First-principles data

Compound  System  Method  Remark  Ea from the adsorbed reactant [eV]  ETS − E(gas-phase reactant) [eV]
reaction Ni(EtCp)2* → Ni(cyclo[C(CHCH3)CHCHCHCH])(EtCp)* + H* on Ni/Si-terminated NiSi(111) precovered with 2.6 Si per nm²  1.54 nm² cell  optB88-vdW//rev-vdW-DF2  the same calculation in rev-vdW-DF2 missed its lab check on clean surfaces' barriers  1.05  -0.87